DFT results

At the DFT-HSE06 level, LiPoO2Br (space group P21/m) shows an a-axis length of 6.384 angstrom, a unit-cell parameter b of 4.085 angstrom, a c-axis lattice parameter of 7.200 angstrom, a D_calc of 5.799 g/cc, an average nearest-neighbor distance of 2.135 angstrom and an interaxial angle β in the conventional cell of 90.80 °.

At the r2SCAN+SOC level, a Ge_Te center in rock salt SnTe (space group Fm-3m, no. 225) (1 in every 16 substituted) (remark: doubtful) shows an energy of substitution of 1.6 eV.

At the BLYP level, Mg2RuH6 (space group Fm-3m, no. 225) shows a calculated band gap of 3.2 eV.

According to DFT-PBEsol, Ag4Zn4InGa3 (space group P3m1, no. 156) has a volume of 17 Å³ per atom.

At the DFT-PBEsol level, O substituting for N in SrNiSiN (space group P4/nmm) (1 in 8) shows an energy of substitution of -3.3 eV.

According to DD-r2SCANH, a S_Cl center (6-fold site) in RbCl2 (space group I4/mmm, no. 139) (1 in every 20 substituted) has a calculated energy separation between the highest filled and lowest empty states of 3.094 eV, a total magnetization of the cell of 1 Bohr magnetons and a largest atomic spin magnetic moment of 0.432 Bohr magnetons.

At the DFT-r2SCAN level, a neutral B interstitial in CaPdGa2Ge (space group I4mm) (25-atom cell) shows a largest atomic shift in the host crystal of 0.419 angstrom.

According to DFT (LDA), the (110) Sc8C2N3 surface (space group C2/m, no. 12) (16.6 Å thin film) has a DOS within ~0.2 eV of EF of 0.727 states/eV per atom.

According to EAM (force field), the (100) surface of Co7Cu (space group Imm2) (4.9 Å film) has a surface energy γ of 2.2 J/m².

According to DFT-PBEsol, a V_Mg^0 center in MgLaCuZn (space group F-43m, no. 216) (32-atom simulation cell) has a DOS within ~0.4 eV of EF of 0.532 states/eV per atom.

At the HISS level, a (100)-oriented slab of Ta4Mo (~11 Å thick ({210} of the parent cubic lattice)) shows a calculated band gap of 0.0 eV.

According to HSEsol, a (101)-oriented slab of TaAl6 (around 8 Å thick, {771} surface in the parent cubic setting, substitutional In on the outermost Al sites) has a work function Φ of 4.3 eV.

According to SevenNet-l3i5 (machine-learned potential), Nb2AlW12 (space group I4/m) has an elastic stiffness coefficient c44 of 78.53 GPa, a highest Γ-point phonon frequency of the simulation cell of 293.2 1/cm, a ΔH_mix relative to AlW4 (I4/m) and NbW4 (I4/m) of -6.688 meV/atom, a ν_VRH of 0.376, a longitudinal wave speed cL in a polycrystal of 4.846 km/s and a polycrystalline transverse sound velocity of 2.160 km/s.

According to DFT-PBEsol, a W_Mg center in Mg2Si (space group Fm-3m, no. 225) (1 in every 32 substituted) (remark: doubtful) has an energy of substitution of 2.8 eV.

According to DFT-r2SCAN, KAgCl3 (space group C2/c, no. 15) has an a-axis length of 15.66 angstrom, a unit-cell parameter b of 4.311 angstrom and a c-axis lattice parameter of 9.848 angstrom.

At the PET-OMAD-S (machine-learned potential) level, MoRh3Zn2 (space group P4/mmm, no. 123) shows a formation energy of -0.3 eV atom⁻¹.

At the r2SCAN+rVV10 level, Mn2CoAl2B2 (space group Cmmm) shows a net magnetic moment μ of 0.2 Bohr magnetons per atom.

According to SOGGA, Mg3RuPd2InGe2 (space group Amm2, no. 38) has a DOS within ~0.4 eV of EF of 0.403 states/eV per atom and a ΔH_mix relative to Mg3RuPd2Ge3 (P-62m) and Mg3RuPd2In3 (P-62m) of -4.520 meV/atom.

At the DFT-r2SCAN level, an Ag_Mg center in MgScPt (space group P31m, no. 157) (1 in every 9 substituted) shows a DOS within ~0.4 eV of EF of 0.693 states/eV per atom.

According to r2SCAN+rVV10, A15 Mo3Ge has a DOS within ~0.4 eV of EF of 0.484 states/eV per atom.

According to DFT-PBEsol, an Al_Fe center in Fe2Pd5 (space group P-1, no. 2) (1 in every 8 substituted) has a DOS within ~0.4 eV of EF of 0.807 states/eV per atom, a spin polarization P close to the Fermi level of -53.22 %, a total magnetization of the cell of 27.48 Bohr magnetons and a largest atomic spin magnetic moment of 3.196 Bohr magnetons.

At the DFT-r2SCAN level, the (100) WTi3C4 surface (space group I4/mmm, no. 139) (10.7 Å thin film) shows an average nearest-neighbor distance of 2.091 angstrom, a slab thickness d between the centres of the outermost atoms of 8.694 angstrom and a shortest interatomic distance of 1.962 angstrom.

According to DFT (LDA), Te substituting for P in Ga4PAs3 (space group P-4m2) (1 in 4) (remark: doubtful: it includes the strain energy of another functional's geometry) has an energy of substitution of 1.1 eV.

According to DFT-r2SCAN, a Sb_P center (4-fold site) in Sr2Cu4GeP3 (space group P-4m2, no. 115) (1 in every 12 substituted) has an a-axis length of 4.160 angstrom, a c-axis lattice parameter of 10.06 angstrom, an average distance from the dopant site to its 4 nearest neighbors of 2.637 angstrom and a change in average atomic volume of 1.940 %.

According to DFT-HSE06, the (11-20) surface of Ti2GeN (space group R-3m) (6.0 Å film) has a calculated band gap of 0.0 eV.

At the HISS level, a (110)-oriented slab of PdAuIn2 (thickness ≈ 12 Å, Sb substituted for the outermost In) shows a calculated band gap of 0.0 eV.

According to DFT-r2SCAN, SrMn2Ge2 (space group Fmmm, no. 69) has a DOS within ~0.4 eV of EF of 0.372 states/eV per atom, a spin polarization P close to the Fermi level of 5.54 %, a Hill-averaged shear modulus GH of 45.83 GPa, a Young's modulus (Voigt–Reuss–Hill average) of 109.2 GPa, a largest atomic spin magnetic moment of 4.025 Bohr magnetons and a ν_VRH of 0.191.

At the DFT-PBEsol level, TiZn (space group P4/mmm, no. 123) shows a volume of 15 Å³ per atom.

At the DFT-r2SCAN level, the (110) Co2PtNiAl2 surface (space group P4mm, no. 99) (5.9 Å thin film) shows a calculated band gap of 0.0 eV.

According to PET-OMat-S (machine-learned potential), Mg3Y2Au4 (space group P-3m1, no. 164) has a formation energy of -0.7 eV atom⁻¹.

At the PET-MAD-S 1.6+D3(BJ) (machine-learned potential) level, the (110) Fr2ScAgCl6 surface (space group Fm-3m, no. 225) (7.3 Å thin film) shows a surface energy γ of 0.3 J/m².

At the DFT-HSE06 level, the (001) WRu12 surface (space group Im-3, no. 204) (10.7 Å thin film) shows a work function Φ of 4.9 eV.